DFT results

A neutral Li vacancy in Li2SrSiO4 [I-42m] (32-atom cell, from the pure elements) was studied in MACE-MPA-0+D3(BJ) (machine-learned potential), where its ΔE$_f$ equals 3.34 eV.
A neutral vacant arsenic site (Va$_{As}$) (next to 2 Ga and 2 In) in Al3 As6 Ga2 In1 [No. 25] (relative to the pure elements, supercell of 24 atoms) was studied in WC (remark: doubtful: it includes the strain energy of another functional's geometry), where its ΔE$_f$ equals 2.40 eV.
The (110) facet of Co1 Ir2 Zn1 [No. 99] (3.8 Å thin film) was studied in PBEsol, where its net magnetization equals 0.63 μ_B/atom.
A film, in (10$\bar{1}$0) orientation, of Ga1 La6 Sb2 (~15 Å thick, indexed on the ordered crystal's axes, outermost La replaced by Y) was studied in HSE06, where its density of electronic states g(E) within roughly 0.2 eV on either side of the Fermi level equals 1.040 states/eV per atom.
Within DD-r²SCANH, gold replacing vanadium (Au$_{V}$) in scheelite-type YVO$_4$ (substituted fraction x = 1/4) is found to have a calculated HOMO-LUMO energy gap ΔE$_{HL}$ of 1.875 eV, a total magnetic moment per cell of 2 μB and a maximum local spin moment of 0.442 μB.
Within PBEsol, Cd2 Mg1 S4 Zn1 [No. 160] is found to have a ΔE$_f$ of -0.86 eV atom⁻¹.
Within PET-OMat-S (machine-learned potential), Al4 Co1 Ni2 Pt1 [No. 99] is found to have a ΔE$_f$ of -0.71 eV atom⁻¹.
Indium replacing scandium (In$_{Sc}$) (12-fold site) in As1 Sc3 Te1 [No. 11] (substituted fraction x = 1/18) was studied in r²SCAN+SOC (remark: doubtful: it includes the strain energy of another functional's geometry), where its substitutional energy equals 0.72 eV.
Br2 Sr2 Te1 [No. 166] was studied in rVV10, where its compression modulus equals 21 GPa.
Within PBEsol, Al2 Cu1 Ga1 Hf3 Rh2 [No. 38] is found to have a calculated energy band gap of 0.00 eV.
Mo2 Nb2 W3 [No. 166] was studied in rev-vdW-DF2, where its density of electronic states g(E) within roughly 0.4 eV on either side of the Fermi level equals 0.473 states/eV per atom.
Within HSE06, Al2 Ca1 Pt1 Zn1 [No. 107] is found to have a density of electronic states g(E) within roughly 0.2 eV on either side of the Fermi level of 0.406 states/eV per atom.
A neutral O interstitial in SrRu2GeP [I4mm] (25-atom cell) was studied in LDA, where its density of electronic states g(E) within roughly 0.4 eV on either side of the Fermi level equals 0.375 states/eV per atom.
Within HSE06, C1 Ta1 W1 [No. 164] is found to have a density of electronic states g(E) within roughly 0.4 eV on either side of the Fermi level of 0.284 states/eV per atom.
A neutral sulfur-on-bromine antisite (S$_{Br}$) in Bi2 Br1 S4 Sc1 [No. 12] (cell size N$_{atoms}$ = 48) was studied in LDA (remark: doubtful: differences from other cells or methods may come from unequal k-meshes, smearings or other settings), where its maximum local spin moment equals 0.438 μB.
KRhSe2 [P-3m1] was studied in PBEsol, where its ΔE$_f$ equals -0.73 eV atom⁻¹.